Computed values

A-type La2O3, hydrogen interstitial (H_i), in the lowest form on its migration path
functional: PBEsol
remark: not checked against measurements
lowest eigenvalue of the elastic dipole tensor in charge state -1, with the Fermi level at the VBM (positive for lattice expansion): 0.8 eV
intermediate principal double-force moment of the defect (elastic dipole, positive = expansive), charge -1, Fermi level at the top of the valence band: 4.1 eV
highest elastic dipole principal value for the defect with charge -1, Fermi level at the top of the valence band (expansion positive): 4.1 eV

4H-SiC, hydrogen interstitial adjacent to a boron substitutional on carbon (H_i–B_C), in its lowest form at each charge
functional: r2SCAN
remark: the pair may not be bound; not checked against measurements
lowest eigenvalue of the elastic dipole tensor in charge state -2, with the Fermi level at the VBM (positive for lattice expansion): 6.5 eV
intermediate principal double-force moment of the defect (elastic dipole, positive = expansive), charge -2, Fermi level at the top of the valence band: 8.9 eV
highest elastic dipole principal value for the defect with charge -2, Fermi level at the top of the valence band (expansion positive): 20.1 eV

cubic CaF2, hydrogen interstitial adjacent to a fluorine self-interstitial (H_i–F_i), in its lowest form at each charge
functional: DD-r2SCAN
remark: not checked against measurements
minimum principal component of the elastic dipole tensor for q = 0 (positive = expansive): 3.1 eV
intermediate eigenvalue of the elastic dipole tensor in charge state 0 (positive for lattice expansion): 6.4 eV
largest eigenvalue of the defect force-dipole tensor at charge 0 (positive when the defect expands the lattice): 6.4 eV

HfZrO4 (#7), oxygen self-interstitial adjacent to an oxygen self-interstitial (O_i–O_i), an ordered alloy, in its lowest form at each charge
functional: HSE06
remark: not checked against measurements
minimum principal component of the elastic dipole tensor for q = 0 (positive = expansive): 11.9 eV
intermediate eigenvalue of the elastic dipole tensor in charge state 0 (positive for lattice expansion): 12.2 eV
largest eigenvalue of the defect force-dipole tensor at charge 0 (positive when the defect expands the lattice): 26.8 eV

anatase TiO2, copper interstitial (Cu_i), in the lowest form on its migration path
functional: HSE06
remark: the supercell may bias an open shell's anisotropy; not checked against measurements
lowest eigenvalue of the elastic dipole tensor in charge state +2, with the Fermi level at the VBM (positive for lattice expansion): 7.4 eV
intermediate principal double-force moment of the defect (elastic dipole, positive = expansive), charge +2, Fermi level at the top of the valence band: 12.9 eV
highest elastic dipole principal value for the defect with charge +2, Fermi level at the top of the valence band (expansion positive): 12.9 eV

cubic Y2O3 (#206), silicon substitutional on yttrium (Si_Y), in its lowest form at each charge
functional: r2SCAN
remark: not checked against measurements
lowest eigenvalue of the elastic dipole tensor in charge state +1, with the Fermi level at the VBM (positive for lattice expansion): -13.5 eV
intermediate principal double-force moment of the defect (elastic dipole, positive = expansive), charge +1, Fermi level at the top of the valence band: -12.8 eV
highest elastic dipole principal value for the defect with charge +1, Fermi level at the top of the valence band (expansion positive): -8.2 eV

W (#229), boron interstitial (B_i), in the lowest form on its migration path
functional: RPBE
remark: the same calculation in PBEsol missed its lab check
lowest eigenvalue of the elastic dipole tensor (positive for lattice expansion): 11.9 eV
middle principal value of the elastic dipole tensor Pij (positive = expands the crystal): 11.9 eV
P1 (elastic dipole principal values ordered P1 ≥ P2 ≥ P3, positive for dilatation of the crystal): 30.3 eV

sinoite (Si2N2O), oxygen vacancy (V_O), in its lowest form at each charge
functional: r2SCAN
remark: the supercell may bias an open shell's anisotropy; not checked against measurements
lowest eigenvalue of the elastic dipole tensor in charge state -1, with the Fermi level at the VBM (positive for lattice expansion): -12.7 eV
intermediate principal double-force moment of the defect (elastic dipole, positive = expansive), charge -1, Fermi level at the top of the valence band: -1.6 eV
highest elastic dipole principal value for the defect with charge -1, Fermi level at the top of the valence band (expansion positive): 1.2 eV

c-BAs, hydrogen interstitial adjacent to the arsenic vacancy (H_i–V_As), in its lowest form at each charge
functional: HSE06
remark: not checked against measurements
lowest eigenvalue of the elastic dipole tensor in charge state +1, with the Fermi level at the VBM (positive for lattice expansion): 1.9 eV
intermediate principal double-force moment of the defect (elastic dipole, positive = expansive), charge +1, Fermi level at the top of the valence band: 1.9 eV
highest elastic dipole principal value for the defect with charge +1, Fermi level at the top of the valence band (expansion positive): 5.8 eV

c-In2O3, calcium interstitial (Ca_i), in the lowest form on its migration path
functional: PBEsol
remark: not checked against measurements
lowest eigenvalue of the elastic dipole tensor in charge state +2, with the Fermi level at the VBM (positive for lattice expansion): 15.9 eV
intermediate principal double-force moment of the defect (elastic dipole, positive = expansive), charge +2, Fermi level at the top of the valence band: 15.9 eV
highest elastic dipole principal value for the defect with charge +2, Fermi level at the top of the valence band (expansion positive): 16.8 eV

ZrSiO4 (I41/amd), interstitial H next to interstitial H, in its lowest form at each charge
functional: HSE06
remark: not checked against measurements
minimum principal component of the elastic dipole tensor for q = 0 (positive = expansive): 1.0 eV
intermediate eigenvalue of the elastic dipole tensor in charge state 0 (positive for lattice expansion): 3.1 eV
largest eigenvalue of the defect force-dipole tensor at charge 0 (positive when the defect expands the lattice): 9.1 eV

α-quartz SiO2 (P3221), interstitial Pt, in the lowest form on its migration path
functional: r2SCAN
remark: a rival form or path lies close; not checked against measurements
minimum principal component of the elastic dipole tensor for q = 0 (positive = expansive): 2.2 eV
intermediate eigenvalue of the elastic dipole tensor in charge state 0 (positive for lattice expansion): 3.1 eV
largest eigenvalue of the defect force-dipole tensor at charge 0 (positive when the defect expands the lattice): 12.1 eV

cassiterite (SnO2), tin vacancy adjacent to a tungsten substitutional on tin (V_Sn–W_Sn), in the lowest form on its migration path
functional: PBEsol
remark: not checked against measurements
lowest eigenvalue of the elastic dipole tensor in charge state -2, with the Fermi level at the VBM (positive for lattice expansion): -1.7 eV
intermediate principal double-force moment of the defect (elastic dipole, positive = expansive), charge -2, Fermi level at the top of the valence band: 2.7 eV
highest elastic dipole principal value for the defect with charge -2, Fermi level at the top of the valence band (expansion positive): 6.5 eV

Cu (#225), lattice vacancy adjacent to substitutional zinc (V_Cu–Zn_Cu), in the lowest form on its migration path
functional: RPBE
remark: a rival form or path lies close; the same calculation in PBEsol missed its lab check
lowest eigenvalue of the elastic dipole tensor (positive for lattice expansion): -1.8 eV
middle principal value of the elastic dipole tensor Pij (positive = expands the crystal): -1.6 eV
P1 (elastic dipole principal values ordered P1 ≥ P2 ≥ P3, positive for dilatation of the crystal): -1.2 eV

α-Al2O3 (R-3c), Hf on Al's site, in its lowest form at each charge
functional: HSE06
remark: not checked against measurements
lowest eigenvalue of the elastic dipole tensor in charge state +1, with the Fermi level at the VBM (positive for lattice expansion): 14.9 eV
intermediate principal double-force moment of the defect (elastic dipole, positive = expansive), charge +1, Fermi level at the top of the valence band: 14.9 eV
highest elastic dipole principal value for the defect with charge +1, Fermi level at the top of the valence band (expansion positive): 19.4 eV

β-Si3N4 (#176), nitrogen vacancy adjacent to a boron substitutional on silicon (V_N–B_Si), in its lowest form at each charge
functional: r2SCAN
remark: not checked against measurements
lowest eigenvalue of the elastic dipole tensor in charge state +2, with the Fermi level at the VBM (positive for lattice expansion): -15.2 eV
intermediate principal double-force moment of the defect (elastic dipole, positive = expansive), charge +2, Fermi level at the top of the valence band: 2.8 eV
highest elastic dipole principal value for the defect with charge +2, Fermi level at the top of the valence band (expansion positive): 10.2 eV

monoclinic ZrO2 (#14), nitrogen substitutional on oxygen (N_O), in its lowest form at each charge
functional: HSE06
remark: the supercell may bias an open shell's anisotropy; not checked against measurements
lowest eigenvalue of the elastic dipole tensor in charge state +2, with the Fermi level at the VBM (positive for lattice expansion): 0.8 eV
intermediate principal double-force moment of the defect (elastic dipole, positive = expansive), charge +2, Fermi level at the top of the valence band: 4.4 eV
highest elastic dipole principal value for the defect with charge +2, Fermi level at the top of the valence band (expansion positive): 10.1 eV

polar orthorhombic HfO2 (#29), hafnium vacancy adjacent to a tungsten substitutional on hafnium (V_Hf–W_Hf), in the lowest form on its migration path
functional: PBEsol
remark: a rival form or path lies close; not checked against measurements
lowest eigenvalue of the elastic dipole tensor in charge state -2, with the Fermi level at the VBM (positive for lattice expansion): 1.5 eV
intermediate principal double-force moment of the defect (elastic dipole, positive = expansive), charge -2, Fermi level at the top of the valence band: 6.4 eV
highest elastic dipole principal value for the defect with charge -2, Fermi level at the top of the valence band (expansion positive): 9.8 eV

wurtzite GaN (P63mc), interstitial Pd, in the lowest form on its migration path
functional: r2SCAN
remark: a rival form or path lies close; the supercell may bias an open shell's anisotropy; not checked against measurements
lowest eigenvalue of the elastic dipole tensor in charge state +2, with the Fermi level at the VBM (positive for lattice expansion): 20.5 eV
intermediate principal double-force moment of the defect (elastic dipole, positive = expansive), charge +2, Fermi level at the top of the valence band: 24.3 eV
highest elastic dipole principal value for the defect with charge +2, Fermi level at the top of the valence band (expansion positive): 26.0 eV

CaF2-type CoSi2, cobalt vacancy adjacent to a niobium substitutional on cobalt (V_Co–Nb_Co), in the lowest form on its migration path
functional: RPBE
remark: a rival form or path lies close; not checked against measurements
lowest eigenvalue of the elastic dipole tensor (positive for lattice expansion): 6.3 eV
middle principal value of the elastic dipole tensor Pij (positive = expands the crystal): 11.0 eV
P1 (elastic dipole principal values ordered P1 ≥ P2 ≥ P3, positive for dilatation of the crystal): 11.3 eV

β-Ga2O3 (#12), nitrogen substitutional on oxygen adjacent to a fluorine substitutional on oxygen (N_O–F_O), in its lowest form at each charge
functional: r2SCAN
remark: the supercell may bias an open shell's anisotropy; not checked against measurements
lowest eigenvalue of the elastic dipole tensor in charge state +1, with the Fermi level at the VBM (positive for lattice expansion): 1.7 eV
intermediate principal double-force moment of the defect (elastic dipole, positive = expansive), charge +1, Fermi level at the top of the valence band: 3.2 eV
highest elastic dipole principal value for the defect with charge +1, Fermi level at the top of the valence band (expansion positive): 6.7 eV

L12 Al3Sc, cadmium substitutional on aluminum (Cd_Al)
functional: r2SCAN
remark: not checked against measurements
lowest eigenvalue of the elastic dipole tensor (positive for lattice expansion): 2.6 eV
middle principal value of the elastic dipole tensor Pij (positive = expands the crystal): 3.7 eV
P1 (elastic dipole principal values ordered P1 ≥ P2 ≥ P3, positive for dilatation of the crystal): 3.7 eV

α-quartz GeO2 (#152), hydrogen interstitial adjacent to the hydrogen interstitial (H_i–H_i), in its lowest form at each charge
functional: r2SCAN
remark: not checked against measurements
minimum principal component of the elastic dipole tensor for q = 0 (positive = expansive): 3.4 eV
intermediate eigenvalue of the elastic dipole tensor in charge state 0 (positive for lattice expansion): 3.5 eV
largest eigenvalue of the defect force-dipole tensor at charge 0 (positive when the defect expands the lattice): 5.6 eV

BN (F-43m), vacancy of B, in its lowest form at each charge
functional: r2SCAN
remark: not checked against measurements
lowest eigenvalue of the elastic dipole tensor in charge state -1, with the Fermi level at the VBM (positive for lattice expansion): 1.0 eV
intermediate principal double-force moment of the defect (elastic dipole, positive = expansive), charge -1, Fermi level at the top of the valence band: 1.8 eV
highest elastic dipole principal value for the defect with charge -1, Fermi level at the top of the valence band (expansion positive): 9.2 eV

zinc-blende SiGe (F-43m), P on Si's site next to interstitial H, an ordered alloy, in its lowest form at each charge
functional: HSE06
remark: not checked against measurements
minimum principal component of the elastic dipole tensor for q = 0 (positive = expansive): -0.2 eV
intermediate eigenvalue of the elastic dipole tensor in charge state 0 (positive for lattice expansion): -0.2 eV
largest eigenvalue of the defect force-dipole tensor at charge 0 (positive when the defect expands the lattice): 2.5 eV

InGaZnO4 (#10), magnesium substitutional on zinc (Mg_Zn), with its cations ordered, in its lowest form at each charge
functional: HSE06
remark: not checked against measurements
minimum principal component of the elastic dipole tensor for q = 0 (positive = expansive): -1.4 eV
intermediate eigenvalue of the elastic dipole tensor in charge state 0 (positive for lattice expansion): -0.5 eV
largest eigenvalue of the defect force-dipole tensor at charge 0 (positive when the defect expands the lattice): 0.0 eV

rock-salt MgO, magnesium vacancy adjacent to a nitrogen substitutional on oxygen (V_Mg–N_O), in its lowest form at each charge
functional: r2SCAN
remark: the supercell may bias an open shell's anisotropy; not checked against measurements
lowest eigenvalue of the elastic dipole tensor in charge state +1, with the Fermi level at the VBM (positive for lattice expansion): 2.6 eV
intermediate principal double-force moment of the defect (elastic dipole, positive = expansive), charge +1, Fermi level at the top of the valence band: 9.4 eV
highest elastic dipole principal value for the defect with charge +1, Fermi level at the top of the valence band (expansion positive): 10.7 eV

HfSiO4 (#141), hydrogen interstitial adjacent to the oxygen vacancy (H_i–V_O), in its lowest form at each charge
functional: DD-r2SCAN
remark: not checked against measurements
lowest eigenvalue of the elastic dipole tensor in charge state -1, with the Fermi level at the VBM (positive for lattice expansion): -9.4 eV
intermediate principal double-force moment of the defect (elastic dipole, positive = expansive), charge -1, Fermi level at the top of the valence band: -1.2 eV
highest elastic dipole principal value for the defect with charge -1, Fermi level at the top of the valence band (expansion positive): 6.0 eV

C54 TiSi2 (Fddd), Sb on Ti's site
functional: r2SCAN
remark: not checked against measurements
lowest eigenvalue of the elastic dipole tensor (positive for lattice expansion): 6.0 eV
middle principal value of the elastic dipole tensor Pij (positive = expands the crystal): 10.9 eV
P1 (elastic dipole principal values ordered P1 ≥ P2 ≥ P3, positive for dilatation of the crystal): 20.7 eV

cubic diamond (C), substitutional sulfur (S_C), in its lowest form at each charge
functional: HSE06
lowest eigenvalue of the elastic dipole tensor in charge state +1, with the Fermi level at the VBM (positive for lattice expansion): 17.9 eV
intermediate principal double-force moment of the defect (elastic dipole, positive = expansive), charge +1, Fermi level at the top of the valence band: 26.0 eV
highest elastic dipole principal value for the defect with charge +1, Fermi level at the top of the valence band (expansion positive): 26.0 eV

theta-CuAl2 (#140), palladium substitutional on copper (Pd_Cu)
functional: RPBE
remark: not checked against measurements
lowest eigenvalue of the elastic dipole tensor (positive for lattice expansion): 2.3 eV
middle principal value of the elastic dipole tensor Pij (positive = expands the crystal): 2.3 eV
P1 (elastic dipole principal values ordered P1 ≥ P2 ≥ P3, positive for dilatation of the crystal): 3.5 eV

diamond cubic Si (Fd-3m), B on Si's site next to a vacancy of Si, in its lowest form at each charge
functional: DD-r2SCAN
remark: the spin is unsure
lowest eigenvalue of the elastic dipole tensor in charge state -1, with the Fermi level at the VBM (positive for lattice expansion): -14.9 eV
intermediate principal double-force moment of the defect (elastic dipole, positive = expansive), charge -1, Fermi level at the top of the valence band: -14.9 eV
highest elastic dipole principal value for the defect with charge -1, Fermi level at the top of the valence band (expansion positive): -8.3 eV